the aqueous cleavage of the Si-O bond of SiF3-OHf(OH)3 (a cluster model of a silicate of Hf) by F⁻ (3 further explicit waters, etchant at 1 mol/L, associative path) was studied in ωB97M-V/SMD//B3LYP-D4 (remark: this method missed its lab check; includes the metal's uptake of water; the metal may hold too few waters; forms with a further bridge, which can be much lower, were left out), where its Gibbs free energy of the reactant complex relative to the separated reactants at 25 °C equals -43.8 kJ mol⁻¹, its activation free energy from the separated reactants to the first transition state (Si–F bond formation) at 25 °C equals -36.6 kJ mol⁻¹, its Gibbs free energy of the first intermediate (adduct) relative to the separated reactants at 25 °C equals -61.1 kJ mol⁻¹, its G(TS2, 2 H transfers) − G(separated reactants) at 25 °C equals -18.5 kJ mol⁻¹, its ΔG(separated reactants → adduct Int2) at 25 °C equals -39.1 kJ mol⁻¹ and its ΔG(25 °C) for separated reactants → TS3 (H transfer accompanying Si–O formation) equals -22.4 kJ mol⁻¹.
SiHCl3* scission to SiCl3* + H* on Si-terminated PtSi (011) (axis convention b < a < c) precovered by 17.7 Pt nm⁻² (in-plane cell area 1.58 nm²) was studied in optB88-vdW//rev-vdW-DF2 (remark: the same calculation in rev-vdW-DF2 missed its lab check on clean surfaces' barriers; an adsorbed state may be short-lived; it may split as it lands; the saddle is mainly another motion than the bond's breaking), where its barrier height from the adsorbed reactant to the transition state equals 0.04 eV.
He_i migration in TiSi2 [Cmcm, No. 63] was studied in r2SCAN+rVV10 on rescaled r2SCAN geometries (remark: not checked against measurements; reaching this path from the most stable site may cost more), where its 3D migration energy barrier E_m without zero-point correction equals 1.70 eV and its E_m for 3D diffusion (incl. r2SCAN ZPE) equals 1.65 eV.
Within ωB97M-V/SMD//B3LYP-D4, the aqueous cleavage of the Si-N bond of SiF3-N(CH3)2 (a cluster model of SiCN) by H3PO4 (3 further explicit waters, etchant at 1 mol/L, associative path) (remark: this method missed its lab check) is found to have an E_el(INT3, adduct) − E_el(separated reactants) of -138.1 kJ mol⁻¹ and a ΔE_el(separated reactants → product complex) of -180.4 kJ mol⁻¹.
solid Nb2Sr(dmae)2(C2H6O)2(OEt)10 (C2H6O has SMILES CCO) (molecular crystal, space group Pbcn, 4 formula units per primitive cell, an ordered model of a disordered crystal) was studied in r2SCAN-D4//rev-vdW-DF2 (remark: the same calculation in rev-vdW-DF2 missed its lab check on differences between like compounds), where its sublimation energy at 0 K without ZPE equals 158.7 kJ mol⁻¹, its Δ_subH at 298 K (approximated by static Δ_subE − 2RT) equals 153.7 kJ mol⁻¹ and its D4 dispersion correction to the static sublimation energy equals 127.0 kJ mol⁻¹.
Within TASK, an O vacancy with 2 N in place of 2 O beside it near the interface of monoclinic HfO2(001) on amorphous SiO2 (d = 0.2 Å from interface 1 into m-HfO2) (remark: one site in one model; a metastable level in HSE06; involves a charge at which two N have bonded as N2 or its anion; the defect moves or rebonds away from this site; includes a wider rearrangement of the stack; the same calculation in HSE06 missed its lab check) is found to have a defect level (+3/+2) measured from the valence band edge of monoclinic HfO2 of 1.92 eV and a defect level (+2/+1) measured from the valence band edge of monoclinic HfO2 of 1.99 eV.
Oxygen on the carbon sublattice at the Si-core 90° Shockley partial dislocation in SiC [F-43m, No. 216] (Burgers vector 1/6⟨112⟩, line along ⟨110⟩, glide plane (111), core structure: glide set, with the double-period reconstruction, one defect per 12.3 Å of line) was studied in r2SCAN, where its shortest bond length of O at the dislocation core in the +2 charge state equals 1.79 Å, its Löwdin atomic charge of O at the dislocation core (defect charge state +2) equals -0.71 e, its distance of the lowest-energy site from the dislocation core centre, charge state +2 equals 3.1 Å and its excess Voronoi volume, in the undecorated dislocation core, of the lowest-energy site for defect charge +2 equals -3.5 %.
Within r2SCAN, C on As's site next to interstitial H in zinc-blende AlAs [F-43m] (charge 0) (remark: such values missed their lab check, which had only other elements; one k-point can split like atoms by about 0.3 eV) is found to have a mean initial-state Al 2p binding energy shift of 3 atoms at 2.2 Å from the defect centre, relative to the pristine crystal of -0.19 eV and an initial-state Al 2p core-level shift ΔE_B with respect to the perfect crystal for the atom at 2.7 Å from the defect centre of 0.71 eV.
An O atom (bonded to 1 Ga and 3 Zn; 3.51 Å from the defect) at interstitial H (charge -1; as H on metal; nearest metals Zn at 1.5 Å, Zn at 1.8 Å, Zn at 1.9 Å, Zn at 2.9 Å and Zn at 3.4 Å) in amorphous indium gallium zinc oxide with an atomic ratio of In:Ga:Zn = 2:1:3 was studied in r2SCAN (remark: such values missed their lab check; a learned potential made the glass; usually not the lowest form at this charge; includes a lasting rearrangement of the glass), where its ¹⁷O C_Q equals -2.61 MHz and its EFG asymmetry parameter η equals 0.26.
A Hf atom (bonded to 4 N) of intact adsorbed Hf(NEtMe)4 on pristine Mo(110) (θ = 0.65 nm⁻²) was studied in r2SCAN ΔSCF on r2SCAN+rVV10 geometries (remark: not checked against measurements; less sure for a transition metal in a compound), where its core-level Hf 4f7/2 binding-energy shift (relative to Hf bonded to 4 N in gaseous Hf(NEtMe)4, after adding the adsorbate-free surface's work function) equals -0.17 eV, its initial-state part of the Hf 4f7/2 shift (relative to Hf bonded to 4 N in gaseous Hf(NEtMe)4, after adding the adsorbate-free surface's work function) equals 2.25 eV and its final-state (screening) part of the Hf 4f7/2 shift (relative to Hf bonded to 4 N in gaseous Hf(NEtMe)4, after adding the adsorbate-free surface's work function) equals -2.42 eV.
the reaction Ni(iPr-amd)2* → Ni(CH3CH(CH2)NC(CH3)NCH(CH3)CH3)(iPr-amd)* + H* on Al/Ni-terminated NiAl(110) precovered with 1.8 CH3CH(CH2)CH3 per nm² (1.64 nm² cell, iPr-amd: N,N'-diisopropylacetamidinate) was studied in optB88-vdW//rev-vdW-DF2 (remark: the same calculation in rev-vdW-DF2 missed its lab check on clean surfaces' barriers), where its barrier height from the adsorbed reactant to the transition state equals 1.15 eV.
A C atom (bonded to 2 O and C, and to W of the surface) of intact adsorbed CF3COOH on pristine W(110) (θ = 0.88 nm⁻²) was studied in RPBE ΔSCF on r2SCAN+rVV10 geometries (remark: not checked against measurements), where its C 1s binding energy shift with respect to C bound to 2 O and another C in gaseous CF3COOH (adsorbate-free surface's work function added) equals -4.53 eV.
Within PBEsol on r2SCAN geometries, the recoil ejection of Al from the surface of hydroxylated α-Al2O3(0001), with 15.3 bridging OH per nm² (kick along the outward normal to the Al atom, which has 6 Al-O bonds to the surface and lies 1.76 Å below the highest atom, 1.37 nm² cell at 0 K) (remark: not checked against measurements) is found to have a ΔE for removal of neutral Al to infinity (all atoms frozen) of 16.84 eV.
the protonolysis reaction SiHCl2OCH3(g) + CH3OH(g) → SiCl2(OCH3)2(g) + H2(g) was studied in r2SCAN-D4//ωB97X-D3(BJ), where its reaction enthalpy ΔH_r (298 K) equals -111.9 kJ mol⁻¹.
Within HISS, V_Ga decorated with H near the a-Al2O3/a-InGaZnO4 interface (depth in a-InGaZnO4 = 2.2 Å, relative to interface 1) (remark: one site in one model; the passivant doesn't stay bonded at the defect; includes a wider rearrangement of the stack; an unsure charge correction; the same calculation in HSE06 missed its lab check) is found to have an ε(+4/+2) − E_VBM, a-InGaZnO4 of 1.61 eV.
the aqueous conversion of [Ti(C6H6O7)(OH)(H2O)2] (distorted octahedral, doublet, ligand bound by 1 alcohol OH and 2 carboxyl O, protonated at carboxyl O and coordinated alcohol O) to [Ti(C6H5O7)(H2O)3] (octahedral, doublet, ligand bound by 1 alcohol O and 2 carboxyl O, protonated at carboxyl O) (balanced by liquid water; ligand, in any protonation state: citrate) was studied in PBE0-D3(BJ)/SMD//B3LYP-D4 with no outer waters (remark: not checked against measurements), where its standard ΔG at 25 °C equals -5.6 kJ mol⁻¹.
Within transition-state theory with Eckart tunneling on r2SCAN-D4//ωB97X-D3(BJ), the protonolysis reaction Hf(CH3O)4(g) + CH3SH(g) → Hf(CH3O)3(CH3S)(g) + CH3OH(g) (remark: the same calculation in ωB97M-V missed its lab check on rates) is found to have a log10(k_∞/cm³ molecule⁻¹ s⁻¹) at 100 °C of -15.3, a log10(k_∞/cm³ molecule⁻¹ s⁻¹) at 200 °C of -14.8, a log10(k_∞/cm³ molecule⁻¹ s⁻¹) at 300 °C of -14.5 and a log10(k_∞/cm³ molecule⁻¹ s⁻¹) at 400 °C of -14.4.
Within r2SCAN+rVV10, the band of the symmetric C-H stretch of CH3 bonded to C (2 modes per cell) at the reacting site after the step O-H* + Ru(EtCp)(dmpd) → O-Ru(dmpd)* + EtCpH (dmpd = 2,4-dimethylpentadienyl) on low-cristobalite SiO2(101) (single-silanol coverage: 4.9 nm⁻²) (in-plane cell area of 1.6 nm²) (remark: such values missed their lab check in r2SCAN+rVV10; the product may have lower forms) is found to have a harmonic band position averaged over modes with intensities as weights of 3009 cm⁻¹, a Morse-corrected vibrational frequency of 2881 cm⁻¹ and a harmonic wavenumber with deuterium substituted for hydrogen of 2164 cm⁻¹.
Within harmonic transition-state theory on rev-vdW-DF2, the reaction Co(tmeda)(C2H5)Cl* + H* → Co(tmeda)Cl* + C2H6* on Co(0001) (tmeda: tetramethylethylenediamine) (remark: this method missed its lab check on barriers; a pose with a barely broken bond is lower; the barrier may be far too high, as the path may not begin at the reactant's lowest pose; further bonds break past the saddle) is found to have a log10 of the site-normalized backward rate constant in s⁻¹ at unit coverages, 300 °C of -6.4.
A pair made of an Y dopant on an Al site and the N self-interstitial in AlN (charge +1, spin 1, about C1 symmetry, nucleus: Al with 5 N at 1.85 to 2.30 Å, 2.3 Å from the atom with the most spin) was studied in HSE06, where its quadrupole coupling constant C_Q(²⁷Al) equals 17.4 MHz, its EFG asymmetry parameter η equals 0.21, its atomic spin population (Voronoi partitioning) equals 0.020 electrons, its site-projected net spin of s character (PAW sphere) equals 0.001 electrons, its p contribution to the site's PAW-sphere spin magnetisation equals 0.002 electrons and its d-orbital spin population in the atom's PAW sphere equals 0.010 electrons.
the reaction CO* → C* + O* on Si-terminated tetragonal WSi2(112) precovered with 14.5 Si per nm² (in-plane cell area 1.24 nm²) was studied in optB88-vdW//rev-vdW-DF2 (remark: not checked against measurements; the surface itself rearranges; the layer rearranges into a lower form than its reference; an adsorbed state may be short-lived; the search may have missed a lower arrangement of the layer), where its surface reaction energy ΔE, each adsorbate in its own cell equals -2.38 eV.
Within r2SCAN, substitutionally Te-doped InAlP2 (P-4m2, 3.12% of P sites, 6.8×10²⁰ cm⁻³) (periodically doped ordered alloy, neutral impurities, r2SCAN cell parameters from before doping) (remark: not checked against measurements; rough, as the carriers share unlike valleys) is found to have an average linear lattice strain if the cell were allowed to relax of 0.328 %, a lattice strain Δc/c₀ at zero stress of 0.650 %, a relative linear expansion perpendicular to c expected on cell optimization of 0.167 %, a linear lattice dilation per unit dopant density of 4.83 Å^3 and a theoretical strain-only band gap change ΔE_g on doping of 0.001 eV.
Within ωB97M-V//ωB97X-D3(BJ), the gas-phase dissociative ionization e⁻ + SbCl2(OiPr) → SbCl2 + OiPr⁺ (rearranged) + 2 e⁻ (remark: not checked against measurements) is found to have a 0 K thermochemical threshold energy of 8.73 eV.
Within r2SCAN, an In atom (bonded to 6 O; 2.73 Å from the defect) at interstitial H (charge -1; as a hydroxyl; nearest metals In at 2.6 Å, In at 2.7 Å, In at 2.7 Å, In at 3.0 Å and In at 3.1 Å) in amorphous ternary oxide containing indium and zinc in a mole ratio of 5 to 1 (remark: not checked against measurements; a learned potential made the glass; it may ionize in a larger cell; metals trap two of the electrons, and in HSE06 such forms are almost never as stable as charge +1; includes a lasting rearrangement of the glass; without the cell's charged background, about 0.2 eV higher per unit of positive charge; with the core hole its sign may differ) is found to have an initial-state contribution to the In 1s binding energy shift from the average over In atoms in the defect-free film of -0.17 eV and a defect-induced initial-state shift in the In 1s binding energy of the same atom of -0.17 eV.